First-principles data

DFT-PBEsol run on Ag4Cl2IBr (space group I-4) finished: density = 5.226 g/cm³, mean distance to the nearest neighbour = 2.600 Å, lattice constant a = 6.069 Å, lattice constant c = 12.24 Å, mean distance from Br to its 4 nearest neighbours = 2.669 Å, mean distance from I to its 4 nearest neighbours = 2.754 Å
SevenNet-l3i5 (machine-learned potential) run on Ti6Sn2O (space group P-3m1) (remark: without LO-TO splitting) finished: highest zone-center phonon frequency = 367 cm-1
OFR2 run on AuBiAs (space group P2_13), neutral point defect Au_{Bi}, supercell size: 24 atoms finished: density of states within about 0.4 eV of the Fermi level = 0.460 states/eV per atom
DFT-HSE06 run on LaV2Si2C (space group P4/mmm), neutral point defect Si_{i}, supercell size: 24 atoms finished: density of states within about 0.4 eV of the Fermi level = 0.349 states/eV per atom